Simulation summary

- tetragonal RhCuCo4Ti2 (P4/mmm, tetragonal), under 2.5 GPa pressure: PBEsol electronic density of states near the Fermi level (within about 0.4 eV) 1.028 states/eV per atom, spin polarisation near the Fermi level -19.22 %, maximum site-projected spin moment 0.627 μB